{"compound": "reduced-density amorphous InGaZnO4 (ρ = 5.24 g cm⁻³)", "system": "Ga atom (bonded to 4 O; 3.03 Å from the defect) at an O vacancy holding two H (charge 0; as two H on metals; the missing O was bonded to 2 In and 1 Ga; nearest metals Ga at 1.8 Å, In at 2.3 Å, In at 2.4 Å, Ga at 3.2 Å and Ga at 3.4 Å)", "method": "HSE06 on r2SCAN geometries", "remark": "such values missed their lab check; a learned potential made the glass", "quadrupole coupling C_Q of ⁷¹Ga [MHz]": -18.5}